DFT results

Q: What does HISS give for PtSeSO8 [#8] (+0.8% biaxial strain in the (010) plane)?
A: The calculated band gap Eg is 4.58 eV.

Task: estimate the HSE06 result for YbNi2Si2 [#139].
Answer: average volume per atom 15.0 Å³ per atom